{"formula": "cubic Si3N4", "sg": "Fd-3m", "case": "constrained to the Ge3N4 lattice", "xc": "GGA-PBE", "lowest optical phonon at the zone centre (negative if imaginary) [cm⁻¹]": 221.1, "mean electronic relative permittivity": 6.271, "long-wavelength refractive index (mean over directions)": 2.504, "birefringence (extraordinary less ordinary index)": 0.000, "measured": "unstrained Si3N4 (amorphous): electronic permittivity = 3.8, refractive index = 2.06 (at 436 nm)"}
{"formula": "cubic MnRhNiPb", "sg": "F-43m", "xc": "RPBE", "lowest optical phonon at the zone centre (negative if imaginary) [cm⁻¹]": 120.1}
{"formula": "tetragonal ordered Ti0.5Zr0.5N", "sg": "P4/mmm", "xc": "r2SCAN meta-GGA", "lowest optical phonon at the zone centre (negative if imaginary) [cm⁻¹]": 224.2}
{"formula": "hexagonal RhPtCu6", "sg": "P-6m2", "xc": "PET-OMat-S (machine-learned potential)", "lowest optical phonon at the zone centre (negative if imaginary) [cm⁻¹]": 82.95}
{"formula": "rhombohedral C", "sg": "R-3m", "case": "biaxial ε∥ = -3%, (0001) plane", "xc": "DFT-LDA", "lowest optical phonon at the zone centre (negative if imaginary) [cm⁻¹]": 15.52}
{"formula": "orthorhombic NbReB", "sg": "Fmmm", "xc": "SevenNet-l3i5 (machine-learned potential)", "lowest optical phonon at the zone centre (negative if imaginary) [cm⁻¹]": 94.54}
{"formula": "orthorhombic RbLuTi2O6", "sg": "Amm2", "xc": "GGA-PBE", "lowest optical phonon at the zone centre (negative if imaginary) [cm⁻¹]": -63.65}
{"formula": "ZrNbO4", "sg": "P-4m2", "xc": "MACE-MPA-0 (machine-learned potential)", "lowest optical phonon at the zone centre (negative if imaginary) [cm⁻¹]": 39.52}
{"formula": "orthorhombic GeSb2SeTe3", "sg": "Imm2", "xc": "PET-OMAD-S (machine-learned potential)", "lowest optical phonon at the zone centre (negative if imaginary) [cm⁻¹]": -92.37}
{"formula": "L11 NiCu", "sg": "R-3m", "case": "at p = 1.5 GPa", "xc": "EAM (force field)", "lowest optical phonon at the zone centre (negative if imaginary) [cm⁻¹]": 133.9}
{"formula": "trigonal Cd2AsCl", "sg": "P3m1", "xc": "GGA-PBEsol", "lowest optical phonon at the zone centre (negative if imaginary) [cm⁻¹]": 30.42}
{"formula": "SrPt2BiP", "sg": "I4mm", "xc": "PET-OMat-S (machine-learned potential)", "lowest optical phonon at the zone centre (negative if imaginary) [cm⁻¹]": -82.63}
{"formula": "tetragonal ordered Mg0.5Zn0.5O", "sg": "P4/mmm", "case": "biaxial ε∥ = -1.5%, (001) plane", "xc": "PET-OMat-S+D3(BJ) (machine-learned potential)", "lowest optical phonon at the zone centre (negative if imaginary) [cm⁻¹]": 190.8}
{"formula": "rutile-type MgF2", "case": "+1.6% (001) biaxial strain, out-of-plane dimension fixed", "xc": "GGA-PBE", "lowest optical phonon at the zone centre (negative if imaginary) [cm⁻¹]": 103.9, "mean electronic relative permittivity": 1.965, "measured": "unstrained MgF2 (rutile, P42/mnm): electronic permittivity = 1.9"}
{"formula": "orthorhombic Li2PdO2", "sg": "Immm", "case": "biaxial ε∥ = +1%, (100) plane", "xc": "PET-OMat-S (machine-learned potential)", "lowest optical phonon at the zone centre (negative if imaginary) [cm⁻¹]": 210.1}
{"formula": "rutile-type RuO2", "xc": "GFN1-xTB (tight binding)", "lowest optical phonon at the zone centre (negative if imaginary) [cm⁻¹]": 156.1}
{"formula": "tetragonal Pb2CaCl6", "sg": "I4/mmm", "xc": "GGA-PBE", "lowest optical phonon at the zone centre (negative if imaginary) [cm⁻¹]": -49.80}
{"formula": "rhombohedral ScTlSe2", "sg": "R-3m", "xc": "PET-OMat-S (machine-learned potential)", "lowest optical phonon at the zone centre (negative if imaginary) [cm⁻¹]": 42.64}
{"formula": "tetragonal ordered ZnS0.5Se0.5", "sg": "P-4m2", "case": "biaxial ε∥ = -1.5%, (100) plane", "xc": "GGA-PBEsol", "lowest optical phonon at the zone centre (negative if imaginary) [cm⁻¹]": 70.00, "mean electronic relative permittivity": 6.705}
{"formula": "wurtzite GaAs", "sg": "P63mc", "case": "+1.5% uniaxial strain along [0001], other dimensions held", "xc": "PW91", "lowest optical phonon at the zone centre (negative if imaginary) [cm⁻¹]": 57.34}
{"formula": "trigonal YLuO3", "sg": "P3m1", "case": "biaxial ε∥ = +3%, (0001) plane", "xc": "GGA-PBE", "lowest optical phonon at the zone centre (negative if imaginary) [cm⁻¹]": 113.9, "mean electronic relative permittivity": 4.505, "long-wavelength refractive index (mean over directions)": 2.122, "birefringence (extraordinary less ordinary index)": -0.014}
{"formula": "rhombohedral InGaCdO4", "sg": "R3m", "case": "constrained to the InGaZnO4 lattice", "xc": "GGA-PBE", "lowest optical phonon at the zone centre (negative if imaginary) [cm⁻¹]": 52.46}
{"formula": "hexagonal In2CO", "sg": "P-6m2", "xc": "GGA-PBEsol", "lowest optical phonon at the zone centre (negative if imaginary) [cm⁻¹]": 104.4}
{"formula": "trigonal CdHgZnSe3", "sg": "P3m1", "xc": "GGA-PBE", "lowest optical phonon at the zone centre (negative if imaginary) [cm⁻¹]": 23.51}